Computed values

oxygen vacancy in amorphous indium–gallium–zinc oxide (In:Ga:Zn atomic ratio 2:1:3) by HSE06 (relaxed in HSE06) (remark: a learned potential made the glass; not checked against measurements; the RPA puts such levels lower in energy; leaves out sites that trap nothing; some of its traps are shallow in r2SCAN, and may ionise in a larger cell) → standard deviation of the (+2/0) charge transition level over sites 0.36 eV, σ of ε(+2/0) over sites, after any downhill hop at each charge 0.30 eV, standard deviation over sites of the +2/0 transition level, both charges at one site 0.30 eV
regular hafnium-oxygen bond near the interface of amorphous HfO2 on amorphous InGa3Zn2O8, 3.0 Å into the amorphous HfO2 from interface 1, total charge 0, reaction: Hf-O + H2O → Hf-OH + H-O by HSE06 hybrid DFT (remark: one path at one site in one model; a route with other bond changes is lower; an end point may not be fully relaxed; may include a change elsewhere in the stack; the products have a lower arrangement; not checked against measurements) → E_a,rev 0.70 eV
dimerized Si(100)-(2×1) surface saturated with one H atom per dimer atom, reaction Ru(dmbd)(CO)3 → Ru(dmbd)(CO)2* + CO (Ru(dmbd)(CO)3 = tricarbonyl(2,3-dimethylbutadiene)ruthenium), 1.18 nm² cell, gas at 10 Pa by transition-state theory on HSE06-D3(BJ)//r2SCAN+rVV10 (remark: r2SCAN+rVV10 missed its lab check on sticking probabilities; with estimated vibrations) → lg(r_net / s⁻¹) per site, competing pathways excluded, T = 150 °C -12.2, lg(r_net / s⁻¹) per site, competing pathways excluded, T = 250 °C -9.9, lg(r_net / s⁻¹) per site, competing pathways excluded, T = 350 °C -8.3, lg(r_net / s⁻¹) per site, competing pathways excluded, T = 450 °C -7.1
Cl interstitial in amorphous InGaZnO4, at a site where it rests at charge -1 as a chloride ion, with Cl bonded to Ga at 2.59 Å, Zn at 2.60 Å, In at 2.65 Å, In at 2.86 Å, Fermi level at the conduction band minimum, against ½Cl2 by HISS (remark: a learned potential made the glass; not checked against measurements; one site in one model) → formation energy of the defect in the -1 charge state 0.01 eV
orthorhombic antipolar Hf0.5Zr0.5O2 (space group No. 61, Pbca) containing scandium on 12.5% and niobium on 12.5% of its cation sites, stress-free, one quasi-random Hf12Zr12Sc4Nb4O64 cell by r2SCAN+rVV10 → ECN(Sc) 6.7, average bond length l_av of Sc 2.159 Å, ECN(Hf) 6.8, average bond length l_av of Hf 2.132 Å, ECN(Zr) 6.8, average bond length l_av of Zr 2.142 Å
bare W(110), tris(dimethylamino)silane adsorbed, 1.13 nm² cell by transition-state theory on rev-vdW-DF2//r2SCAN+rVV10 (remark: this method missed its lab check on desorption) → Arrhenius activation energy for molecular desorption (250 °C) 1.84 eV, base-10 logarithm of the rate constant for desorption of the intact molecule in s⁻¹ at 150 °C -0.2, base-10 logarithm of the rate constant for desorption of the intact molecule in s⁻¹ at 250 °C 4.0, base-10 logarithm of the rate constant for desorption of the intact molecule in s⁻¹ at 350 °C 6.8, base-10 logarithm of the rate constant for desorption of the intact molecule in s⁻¹ at 450 °C 8.8
bare MgO(100), Cl atom (bonded to Mo) of intact adsorbed MoO2Cl2, coverage 0.71 per nm² by PBEsol ΔSCF on r2SCAN+rVV10 geometries (remark: its lab check passed, but had no case like this; a bond of the surface opens; less sure, as electrons probably drifted into a level that the hole pulls down) → Cl 2p3/2 core-level binding energy (CLBE, from the surface's pre-adsorption vacuum level, aligned to one measured peak) 203.21 eV
α-Al2O3(0001) (hydroxylated, bridging OH: 15.3 nm⁻²), band of the bend of OH bonded to two Al (mixed with the bend of CH bonded to two C and Hf; the 2nd highest in wavenumber of 4 such; 2 modes per cell) at the reacting site after the step O-H* + Hf(MeCp)2Me(OMe) → O-Hf(MeCp)2(OMe)* + CH4, 1.4 nm² cell by r2SCAN+rVV10 (remark: such values missed their lab check in r2SCAN+rVV10; the product may have lower forms) → lowest harmonic frequency in the band 892 1/cm, highest harmonic frequency in the band 899 1/cm